Simulation summary

DFT-PBEsol predicts that LuScRh2Te2 (P-4m2) (remark: without LO-TO splitting) has a maximum zone-center phonon frequency (no LO-TO splitting) of 231 1/cm.

hybrid DFT (HSE06) gives RuCu2Al4 (Cmmm) (remark: without LO-TO splitting) a maximum zone-center phonon frequency (no LO-TO splitting) of 377 1/cm.

PET-OMat-S (machine-learned potential) gives Hf2B3 (Cmcm) (remark: without LO-TO splitting) a maximum zone-center phonon frequency (no LO-TO splitting) of 757 1/cm.

DFT-PBEsol predicts that Hf3Zr2In3 (Immm) (remark: without LO-TO splitting) has a maximum zone-center phonon frequency (no LO-TO splitting) of 212 1/cm.

MACE-MPA-0 (machine-learned potential) predicts that KSiN5O2 (P21/c) (remark: without LO-TO splitting) has a maximum zone-center phonon frequency (no LO-TO splitting) of 1412 1/cm.

hybrid DFT (HSE06) gives AlHf7N2 (Fm-3m) (remark: without LO-TO splitting) a maximum zone-center phonon frequency (no LO-TO splitting) of 520 1/cm.

PET-OMat-S (machine-learned potential) predicts that NiMn5 (P-62m) (remark: without LO-TO splitting) has a maximum zone-center phonon frequency (no LO-TO splitting) of 274 1/cm.

SG4 gives AgHBr2 (I4/mcm) (remark: without LO-TO splitting) a maximum zone-center phonon frequency (no LO-TO splitting) of 918 1/cm.

DFT (r2SCAN) predicts that sodium monouranate (Na2UO4) (Pbam) (+3% shear strain between [010] and [100]) (remark: without LO-TO splitting) has a maximum zone-center phonon frequency (no LO-TO splitting) of 761 1/cm.

DFT-PBEsol gives CoTaHfSi2 (I-4m2) (remark: without LO-TO splitting) a maximum zone-center phonon frequency (no LO-TO splitting) of 540 1/cm.

PET-OMat-S (machine-learned potential) gives GaCu2AgSe4 (I-42m) (remark: without LO-TO splitting) a maximum zone-center phonon frequency (no LO-TO splitting) of 227 1/cm.

PET-OMAD-S (machine-learned potential) gives CdCuLaAs2 (P3m1) (remark: without LO-TO splitting) a maximum zone-center phonon frequency (no LO-TO splitting) of 193 1/cm.

rVV10 predicts that TaCoS5 (Cmcm) (remark: without LO-TO splitting) has a maximum zone-center phonon frequency (no LO-TO splitting) of 353 1/cm.

SevenNet-0 (machine-learned potential) gives OsLiSb2O6 (R3) (remark: without LO-TO splitting) a maximum zone-center phonon frequency (no LO-TO splitting) of 610 1/cm.

MACE-MPA-0 (machine-learned potential) gives Ag6In2BiSb (P-6m2) (remark: without LO-TO splitting) a maximum zone-center phonon frequency (no LO-TO splitting) of 139 1/cm.

PET-OMAD-S (machine-learned potential) gives Cd4MgSe5 (I-4) (remark: without LO-TO splitting) a maximum zone-center phonon frequency (no LO-TO splitting) of 270 1/cm.

DFT-PBEsol gives CdMnSc2C (P4/mmm) (remark: not the ground state; doubtful; without LO-TO splitting) a maximum zone-center phonon frequency (no LO-TO splitting) of 726 1/cm.

hybrid DFT (HSE06) predicts that Mn2Sc (Fd-3m) (remark: doubtful: the cell isn't fully relaxed; without LO-TO splitting) has a maximum zone-center phonon frequency (no LO-TO splitting) of 384 1/cm.

PET-OMat-S (machine-learned potential) gives SrNiGe3 (I4mm) (remark: without LO-TO splitting) a maximum zone-center phonon frequency (no LO-TO splitting) of 224 1/cm.

MACE-MPA-0 (machine-learned potential) predicts that AlNaMg2Te4 (I-42m) (remark: without LO-TO splitting) has a maximum zone-center phonon frequency (no LO-TO splitting) of 287 1/cm.

PET-OMat-S (machine-learned potential) predicts that Sn2Cd3S2Te3 (R3m) (remark: without LO-TO splitting) has a maximum zone-center phonon frequency (no LO-TO splitting) of 175 1/cm.

DFT-PBEsol gives NiCu3Ta12 (I4/mmm) (remark: without LO-TO splitting) a maximum zone-center phonon frequency (no LO-TO splitting) of 221 1/cm.

PET-OMat-S (machine-learned potential) predicts that Hf4V5 (I4/mmm) (remark: without LO-TO splitting) has a maximum zone-center phonon frequency (no LO-TO splitting) of 275 1/cm.

DFT-PBEsol gives NbLiTe2 (P63/mmc) (remark: without LO-TO splitting) a maximum zone-center phonon frequency (no LO-TO splitting) of 348 1/cm.